{"formula": "Tl4OF2", "sg": "I-42m", "xc": "r2SCAN+rVV10", "mean Bader basin volume (Tl) [Å³]": 28.2, "mean Bader basin volume (O) [Å³]": 16.1, "mean Bader basin volume (F) [Å³]": 14.3}